First-principles data

1. monoclinic BiSbSi2O7 in C2: BEEF-vdW (remark: doubtful: the cell and its end members may not have kept one structure) mixing energy relative to Bi2Si2O7 and Sb2Si2O7 in the C2/m structure -4.371 meV per atom